Simulation summary

## α-cristobalite SiO2(101) terminated by 4.9 non-geminal single silanol groups per nm², reaction O-H* + VOCl3 → O-VOCl2* + HCl (first ligand exchange), 1.63 nm² cell
r2SCAN+rVV10 results
V-O bond length of the newly formed bond in the product: 1.74 angstrom